Simulation summary

crystal & space group & theory & energy of formation [eV per atom] \\
\hline
YCo₂Cu & R3m & DFT (r2SCAN) & -0.08 \\
BaNiSbH₂ & P6₃/mmc & DFT (r2SCAN) & -0.58 \\
MgSb₂F₈ & C2/m & r2SCAN+rVV10 & -2.79 \\
CaRhIr₂B₂ & Cmmm & DFT (r2SCAN) & -0.67 \\
ordered In₁.₅Ga₀.₅F₃ & Fm3̄m & DFT (r2SCAN) & -2.19 \\
CuSb & P63/mmc & DFT (r2SCAN) & 0.04 \\
Sr₂Ag₄Zn₃Sn & P4̄m2 & DFT (r2SCAN) & -0.24 \\
HfTi₅Sn₃ & P6₃/mcm & DFT (r2SCAN) & -0.38 \\
NbS₂BrCl & P1̄ & r2SCAN+rVV10 & -1.15 \\
Fr₃Pt₂O₄ & Cmcm & DFT (r2SCAN) & -1.12 \\
Rb₂NaTiCl₆ & Immm & r2SCAN+U+rVV10 & -2.14 \\
SrPtAl2Ge & I4mm & DFT (r2SCAN) & -0.88 \\
Ta2VPt & Ama2 & DFT (r2SCAN) & -0.46 \\
Ti8Bi9 & P4/nmm & DFT (r2SCAN) & -0.23 \\
Y₃Rh₂Ga₄ & C2/m & DFT (r2SCAN) & -0.84 \\
TaRu₅Si₄ & P4/mmm & DFT (r2SCAN) & -0.62 \\
KBe₂GaF₈ & C2/m & DFT (r2SCAN) & -3.25 \\
Rb₂NaPuOF₅ & I4mm & DFT (r2SCAN) & -3.25 \\
Ba₂V₂TeO₁₀ & Pbca & DFT (r2SCAN) & -2.53 \\
Ba₉Mg₄N & I4/m & DFT (r2SCAN) & -0.14 \\
NaAgPbCl₄ & Imma & r2SCAN+rVV10 & -1.37 \\
FrKSnO₃ & C2/c & DFT (r2SCAN) & -1.75 \\
CrCuGa₂ & P4/mmm & DFT (r2SCAN) & -0.07 \\
Cs4OBr2 & I4/mmm & r2SCAN+rVV10 & -1.66 \\